According to r2SCAN+rVV10, Hf0.5Zr0.5O2 + 12.5 at.% Gd (cation basis), orthorhombic Pbca, antipolar, with 3.12% of O sites empty to balance the dopant charge (Hf14Zr14Gd4O62 SQS supercell, one configuration, matched to the polar phase's (001) plane at -2% biaxial strain, own lowest-energy orientation) has a mean Bader charge of Gd of 2.20 e, a mean Bader charge of Hf of 2.72 e, a mean Bader charge of Zr of 2.68 e and a mean Bader charge of O of -1.36 e.

According to r2SCAN+rVV10 on rev-vdW-DF2 geometries, an ordered monolayer of the sulfonic acid C18H38O3S (R-SO3H → RSO3* + ½ H2, R = octadecyl) on bare Al(111) surface (4.84 molecules/nm², 1 per cell) (remark: not checked against measurements; a thicker slab binds a little more weakly) has a reaction energy per molecule (from the uncoated surface and the gas, negative if favourable) of -3.50 eV.

According to DFT-r2SCAN, a pair of substitutional rhodium (replacing copper) and interstitial nitrogen atoms in Cu in No. 225 (3.09 Å pair in a 108-site cell, 3 host atoms common to both first shells, N–Cu coordination number 6) has a change in the relaxation volume on pairing of -0.3 Å³, a largest displacement of a host atom of 0.15 Å, a Bader charge of Rh of -0.41 e, a shortest Rh-Cu distance of 2.54 Å, a displacement of Rh off the lattice site of 0.03 Å and a Bader charge of N of -1.19 e.

At the PBEsol ΔSCF on r2SCAN geometries level, Co on Al's site in rhombohedral LaAlO3 in R-3c (charge 0, atom: O with 1 Al at 1.92 Å, 1 Co at 1.92 Å and 4 La at 2.48 to 2.87 Å, 1.9 Å from the defect) (remark: such values missed their lab check) shows a core-level O 1s binding-energy shift (relative to the perfect crystal) of -0.02 eV.

At the LDA on r2SCAN+rVV10 geometries level, a short-circuited Ir(111)/Hf0.5Zr0.5O2(111)/Ir(111) capacitor with the film in the ferroelectric Pca2_1 phase (6 cation planes thick, ordered alloy, fcc Ir strained to fit the film, abrupt single-domain model, polarization counted from cubic fluorite, with 1/2 O added for each outermost cation at its top interface, at the bottom electrode) (remark: the same calculation in r2SCAN+rVV10 missed its lab check; includes any change in the interface's bonding) shows a change in the electron barrier on polarization switching (pointing away from the electrode minus toward it) of -0.09 eV.

According to HSE06 ΔSCF on r2SCAN+rVV10 geometries, a Co atom (in C12H10Co2O6; bonded to 5 C, and to Al of the surface) of reacted dicobalt hexacarbonyl tert-butylacetylene (rearranged) on clean (10-10) surface of AlN (adsorbed at an areal density of 0.59/nm²) (remark: its lab check passed, but had no case like this; its calibration, in a metal, may not carry over; other products may be lower; less sure, as electrons probably drifted into a level that the hole pulls down; less sure for a transition metal in a compound) has a core-level Co 2p3/2 binding energy (from the vacuum level of the adsorbate-free surface, calibrated to one measured line) of 785.84 eV.

At the PBEsol on r2SCAN+rVV10 geometries level, an unsupported (100) nanosheet of 8 cation layers taken from cubic rock-salt GaN (Fm-3m) ((2×2) cell, 2 HF(ads)/36 Å² on each side) (remark: not checked against measurements; the film left that phase as it relaxed, and what it became depends on the search; sensitive to the arrangement of H) shows a magnitude of the difference between its faces' vacuum levels of 0.01 eV.

According to r2SCAN ΔSCF on r2SCAN+rVV10 geometries, a surface Zr atom (bonded to 6 O, and to C of the adsorbate; 0.9 Å below the adsorbate-free surface's top heavy atom) beside intact adsorbed GaEt3 on pristine (-111) facet of m-ZrO2 (adsorbed at an areal density of 0.75/nm²) (remark: its lab check passed, but had no case like this; its calibration, in a metal, may not carry over; less sure for a transition metal in a compound) has a core-level Zr 3d5/2 binding energy (from the vacuum level of the adsorbate-free surface, calibrated to one measured line) of 186.75 eV.

According to DFT-r2SCAN, an O atom (bonded to 3 Ga and 1 Zn; 2.97 Å from the defect) at an O vacancy (charge 0; the missing O was bonded to 2 Ga; nearest metals Ga at 1.7 Å, Ga at 1.7 Å, Zn at 2.7 Å, Ga at 2.9 Å and Zn at 3.1 Å) in amorphous In-Ga-Zn oxide (In:Ga:Zn = 1:4:1) (remark: such values missed their lab check; a learned potential made the glass) has a quadrupole coupling C_Q of ¹⁷O of -2.79 MHz and a field-gradient asymmetry η of 0.81.

According to optB88-vdW//rev-vdW-DF2, the reaction ZrHCl3(a) + H(a) → ZrCl3(a) + H2(a) on Al-terminated (110) D0₂₃-ZrAl3 (remark: this method puts whole depositions too far uphill) has a reaction energy (each species adsorbed separately) of 1.04 eV.

According to DFT-HSE06, substitutional zirconium (Zr_Al) near the interface in an amorphous ZrO2-on-Al2O3 stack, both layers amorphous (within a-Al2O3, 0.8 Å beyond interface 1, first shell of 5 O) (remark: one site in one model; the glass itself may hold the carrier; includes a wider rearrangement of the stack; not converged with the cell's size; this method missed its lab check; includes rebonding) has a vertical level above valence band of amorphous ZrO2 (charge 0 to +1) of 2.86 eV, a relaxation energy after the vertical transition (charge 0 to +1) of 1.43 eV and a mass-weighted displacement ΔQ between the charge states (+1/0) of 5.1 amu^½ Å.

According to r2SCAN molecular dynamics, a primary knock-on sulfur atom in WS2 (2H polytype, bonded to 3 W, 168-atom cell at 0 K, r2SCAN+rVV10 lattice, recoil about 3° off [11-20] and 47° from a bonded neighbour, impact parameter 0.2 Å to the S atom 3.2 Å ahead) (remark: not checked against measurements; from the kinematics of one head-on collision with a free atom) has a minimum H ion energy to give the threshold recoil (for any lasting damage) of 200 eV, a minimum He ion energy to give the threshold recoil (for any lasting damage) of 60.0 eV, a minimum B ion energy to give the threshold recoil (for any lasting damage) of 31.4 eV, a minimum F ion energy to give the threshold recoil (for any lasting damage) of 25.4 eV, a minimum Ar ion energy to give the threshold recoil (for any lasting damage) of 24.0 eV and a minimum As ion energy to give the threshold recoil (for any lasting damage) of 28.2 eV.